First-principles data

r2SCAN+rVV10 with HSE06 band edges gives R-3m KHoS2(10-14) on R-3 ZnPtF6(01-12) (remark: 4f levels left out) a hole barrier from KHoS₂ into ZnPtF₆ of 3.29 eV and an electron barrier from ZnPtF₆ into KHoS₂ of 2.20 eV.